Calculated properties

- BaTiGe3O9 in P-6c2: DFT-r2SCAN first-order pressure coefficient of the electronic gap 37.8 meV/GPa, theoretical ∂E_g/∂(ln V) -3.94 eV, theoretical direct-gap volume deformation potential a_V -4.38 eV, bulk modulus under hydrostatic loading 104 GPa
- NaP15 in P-1: r²SCAN+rVV10 Pugh ratio (K/G) 2.00, longitudinal wave speed c_L 4.31 km/s, transverse elastic wave velocity v_t 2.36 km/s, average sound velocity 2.63 km/s, θ_D 282 K, minimum lattice thermal conductivity κ_min 0.65 W m⁻¹ K⁻¹
- CsZn2HP2O8 in Cmce: DFT-r2SCAN occupation n_5p per Cs atom 6.0, occupied Cs 5p band center relative to the valence band maximum -5.67 eV, occupation n_3d per Zn atom 9.9, occupied Zn 3d band center relative to the valence band maximum -3.93 eV, occupation n_1s per H atom 0.4, occupied H 1s band center relative to the valence band maximum -7.37 eV
- BiGaTe2 in R-3m, rhombohedral: r²SCAN+rVV10 shifted to the HSE06 gap theoretical absorption onset relative to the band gap 0.15 eV, direct optical absorption onset E_onset at 10 μm⁻¹ 0.75 eV, coefficient of direct absorption for 589 nm light 110 per μm, limiting efficiency of a 0.5-micrometre-thick solar cell based on the direct absorption spectrum 5.9 %
- RbUH2Br8 in P-1: r²SCAN+rVV10 average QTAIM charge of Rb 0.88 e, average QTAIM charge of U 2.26 e, average QTAIM charge of H 0.19 e, average QTAIM charge of Br -0.44 e
- Cs2ScBr5 in I4mm, tetragonal: r²SCAN + SOC spin-splitting energy ΔE (VB) 0.00 meV, spin-splitting coefficient α_VB 0.07 eV Å, conduction-band spin splitting Δ_c 0.00 meV
- Mg5In6Bi in Immm, orthorhombic: DFT-r2SCAN heat of formation -0.08 eV atom⁻¹
- Pd8PtZn2 in C2/m, monoclinic: DFT-r2SCAN cell volume per atom 14.7 A^3/atom